{"compound": "tungsten carbide", "space_group": "P-6m2, #187", "system": "dissolved Fe, rich limits set by the pure elements or spontaneous vacancies, ignoring other compounds", "method": "PBEsol on r2SCAN geometries", "remark": "the same calculation in r2SCAN missed its lab check; this route is in doubt", "Q (V_C mechanism, equilibrium, W-rich, from the most stable site) [eV]": 7.75, "C-rich equilibrium activation enthalpy of diffusion via V_C, with its most stable site as the zero of energy [eV]": 9.22}